Within HSE06+D3(BJ), rutile MgF2(001) (4.6-Å-thick slab) is found to have a VBM depth below vacuum of 9.18 eV.
A 2D sheet of MoSTe was studied in PBE (remark: doubtful), where its VBM depth below vacuum equals 4.42 eV.
A sheet of WMoSe4 [Pmma] (1 layer) was studied in LDA, where its VBM depth below vacuum equals 5.50 eV.
Within PBEsol, CuAuLi4Sb2(11-20) [R3m] (4.5-Å-thick slab) is found to have a VBM depth below vacuum of 3.09 eV.